Calculations on ordered Mg0.75Cd0.25O (space group #156) with PBEsol yield a hole effective mass (harmonic mean over directions) of 1.126 m0, an arithmetic mean of the Voigt and Reuss shear moduli of 35.24 GPa, a polycrystalline Young's modulus (Hill) of 95.74 GPa, a C11 of 158.6 GPa and a C12 of 90.73 GPa. Calculations on Rb2SBr6 (space group Fm-3m) with v2-sregTM (remark: doubtful) yield a hole effective mass (harmonic mean over directions) of 1.246 m0. With BEEF-vdW, we obtain for RbY2AgS4 (space group #187) a hole effective mass (harmonic mean over directions) of 1.558 m0. Calculations on LiSb3O4I2 (space group #38) with r2SCAN (remark: doubtful: two programs disagree under PBEsol) yield a hole effective mass (harmonic mean over directions) of 0.667 m0. With r2SCAN, we obtain for BaAg2Cl8 (space group I422) (remark: doubtful) a hole effective mass (harmonic mean over directions) of 2.719 m0. With r2SCAN, we obtain for PbLa2SnO6 (space group #146) a hole effective mass (harmonic mean over directions) of 2.048 m0. Calculations on Zn3S2Te (space group Imm2) with LDA (remark: doubtful) yield a hole effective mass (harmonic mean over directions) of 0.266 m0. With r2SCAN+D3(BJ)-ATM, we obtain for Sc2AlN3 (space group #12) a hole effective mass (harmonic mean over directions) of 0.428 m0. With mBJ, we obtain for ordered MgSn0.5Ge0.5AsP (space group #5) a hole effective mass (harmonic mean over directions) of 0.371 m0. Calculations on SrIn2SnO6 (space group #146) with LDA (remark: doubtful) yield a hole effective mass (harmonic mean over directions) of 3.640 m0. With AK13, we obtain for Lu2YBiO6 (space group R3) a hole effective mass (harmonic mean over directions) of 7.668 m0. With r2SCAN, we obtain for ZnSnPAs (space group I212121) a hole effective mass (harmonic mean over directions) of 0.138 m0 and a highest Γ-point phonon frequency of the simulation cell of 328.2 cm^-1. Calculations on LaAuMgSb2 (space group #156) with HSE06 (remark: doubtful: the gap is so narrow that the bands may be inverted) yield a hole effective mass (harmonic mean over directions) of 0.100 m0. Calculations on Sn2TeS6 (space group P-31m) with HSE06+D3(BJ) yield a hole effective mass (harmonic mean over directions) of 0.719 m0, an arithmetic mean of the Voigt and Reuss shear moduli of 23.28 GPa, a polycrystalline Young's modulus (Hill) of 58.43 GPa, a C11 of 123.0 GPa, a C12 of 39.66 GPa and a C13 of 15.59 GPa. Calculations on Pt4Ge4TeS3 (space group R3) with r2SCAN yield a hole effective mass (harmonic mean over directions) of 0.311 m0, a highest Γ-point phonon frequency of the simulation cell of 325.2 cm^-1 and an excess enthalpy over a mechanical mixture of P213 PtGeTe and P213 PtGeS of 52.88 meV/atom. With PBEsol+D3(BJ)+U, we obtain for ZnSnTeO6 (space group #149) (remark: doubtful) a hole effective mass (harmonic mean over directions) of 3.291 m0.